Crystal & Space group & System & Theory & Strain energy [meV atom⁻¹] & Uniaxial stress (tension positive) [GPa] \\
\hline
In5P3As2 & R3m & +1.5% uniaxial strain along [0001] & SevenNet-0 (machine-learned potential) & 1.294 & 1.008 \\
GaSb (gallium antimonide) & - & +3% uniaxial strain along [001] & DFT (PBE) & 4.377 & 1.690 \\